| Formula | Symmetry | System | Method | Remark | Result |
|---|---|---|---|---|---|
| diamond cubic silicon | Fd-3m, No. 227 | (C_i–Ga_Si) defect complex, μ_tot(q = 0) = 1 μB, μ_tot(q = -1) = 0 μB, q = -1 in a metastable atomic configuration | HISS | such barriers missed their lab check, and real ones can be far lower | classical barrier to electron trapping by the defect in charge state 0, from configuration-coordinate curves 0.00 eV; Marcus barrier for electron capture in charge state 0 0.00 eV |
| amorphous InGaZnO4 generated with a cooling rate of 270 K/ps | - | In atom (bonded to 5 O; 3.42 Å from the defect) at interstitial H (charge -1; as a hydroxyl; nearest metals Ga at 2.2 Å, In at 2.6 Å, In at 2.6 Å, Zn at 2.9 Å and In at 3.4 Å) | DFT (r2SCAN) | such values missed their lab check, which had only other elements; a learned potential made the glass; it may ionize in a larger cell; metals trap two of the electrons, and in HSE06 such forms are almost never as stable as charge +1 | QCC C_Q for In-115 171 MHz; EFG asymmetry parameter η 0.89 |
| solution-phase reaction H3PO4 + SiH2(SiH3)2 → P(O)(OH)2(OSiH2SiH3) + SiH4 (solvent: water) | - | purely implicit solvation in pure water, undissociated molecules at 1 M | ωB97M-V/SMD//B3LYP-D4 | checked against only a few measurements | ΔG_rxn at 25 °C -70.4 kJ mol⁻¹; change in electronic energy on reaction -73.3 kJ mol⁻¹ |
| deprotonation of [Hf(C2H5NO2)(OH)4(H2O)] in water to give [Hf(C2H4NO2)(OH)4]⁻, H2O and H⁺ | - | ligand, in any protonation state: glycinate | ωB97M-V/SMD//B3LYP-D4 with no outer waters and a literature proton hydration energy | this method missed its lab check; the method's mean absolute error on like measurements is 4.1 log units | dissociation constant (pKa, 25 °C) 2.8; standard Gibbs energy of reaction (ΔrG°) at 25 °C 15.7 kJ mol⁻¹ |
| Ru(0001) bearing 1.0 terrace F per nm² | - | etch step *RuO3 + *F → RuO3F(g) (the Ru is an adatom, and takes F from the terrace), simulation cell with a 1.01 nm² cross-section parallel to the surface | RPBE//r2SCAN+rVV10 | not checked against measurements; other bonds change too; the open-shell product is less sure | overall barrier including desorption (largest rise from any state to a later one) 3.72 eV |
| one Au atom on free-standing pristine monolayer h-BN | - | where it lands, in a periodic sheet of 72 atoms | r2SCAN+rVV10 | - | highest occupied eigenvalue aligned to the electrostatic vacuum potential on the atom's side -5.36 eV; LUMO energy relative to the vacuum level on the atom's side -3.94 eV |
| the reaction Mo(C2H5)F2* → MoF2* + C2H5* on Mo(110) | - | - | harmonic transition-state theory on r2SCAN+rVV10//rev-vdW-DF2 | the same calculation in rev-vdW-DF2 missed its lab check on barriers | lg(k_fwd/s⁻¹) at 200 °C 9.1; lg(k_fwd/s⁻¹) at 300 °C 9.7; lg(k_fwd/s⁻¹) at 400 °C 10.1; log10 of the backward rate constant in site⁻¹ s⁻¹ at 300 °C and unit coverages 3.6 |
| gas-phase reaction RhCp(CO)(py) → RhCp(py) + CO | - | py: pyridine | a collision-limit estimate on PBE0-D3(BJ) | not checked against measurements | upper limit of log10 k∞ (k∞ in s⁻¹) at 200 °C 1.0; upper limit of log10 k∞ (k∞ in s⁻¹) at 300 °C 3.9; upper limit of log10 k∞ (k∞ in s⁻¹) at 400 °C 5.9 |
| N_O in amorphous In-Ga-Zn-O (In:Ga:Zn = 5:1:3) | - | EF at CBM, vs. ½N2 and ½O2, original O-site coordination: 1 Ga (1.85 Å) + 2 Zn (1.94, 1.95 Å) | HSE06 (relaxed in HSE06) | a learned potential made the glass; not checked against measurements, and a related check on crystals missed; one site in one model | E^f (q = +1) 5.14 eV; E^f (q = 0) 4.37 eV; E^f (q = -1) 3.57 eV |
| α-cristobalite SiO2(101) at a single-silanol coverage of 4.9 groups/nm² | - | etch step (*O)3SiF + PF5(g) → (*O)2SiF2 + *OPF4 (PF5 breaking the Si-O back bond), computational cell spanning 1.63 nm² in the surface plane | rev-vdW-DF2//r2SCAN+rVV10 | not checked against measurements | ΔE_ads prior to reaction (< 0 when bound) -0.24 eV; product energy minus the sum of the isolated reactant energies 0.60 eV; product energy relative to the separated reactants at the best site found 0.54 eV |
| aqueous reaction Si(NH2)2(OH)-NH2 + F⁻ (Si–N cleavage, SiN_x cluster model) | - | 3 additional explicit water molecules, 1 M etchant, associative mechanism | PBE0-D3(BJ)/SMD//B3LYP-D4 | this method missed its lab check | relative Gibbs energy of the pre-reactive complex (25 °C, separated reactants as zero) 12.2 kJ mol⁻¹; Gibbs free energy of the first transition state (Si-F bond formation) relative to the separated reactants at 25 °C 60.8 kJ mol⁻¹; free energy of intermediate 1 (adduct) at 25 °C with respect to the separated reactants 42.4 kJ mol⁻¹; ΔG(separated reactants → TS2) at 25 °C (H transfer) 44.3 kJ mol⁻¹; ΔG of the second intermediate vs. separated reactants (adduct, 25 °C) 32.9 kJ mol⁻¹; ΔG(isolated reactants → TS3) at 25 °C with Si-N bond breaking and H transfer in TS3 37.5 kJ mol⁻¹ |
| slab model of the orthorhombic Pca21 HfO2 (011) surface (free-standing, 6 cation layers) | - | c as the polar axis, 1×2 slab, 1 O²⁻ removed from the negative side and placed on the positive side in each 74 Å² cell | HSE06 on r2SCAN+rVV10 geometries | not checked against measurements | surface energy σ (mean of both faces) 1.59 J/m²; excess energy over the monoclinic bulk crystal (space group P21/c) 685.7 meV per cation; bulk energy difference ΔE, parent phase minus monoclinic (P21/c) phase 72.4 meV per cation; E(film with charges on its faces) − E(bare film), per charge pair -1.926 eV; vacuum level of the positively polarized surface relative to the negatively polarized surface -0.69 eV; change in ionization potential relative to the bare film (from the bulk VBM, averaged over both surfaces) -0.07 eV |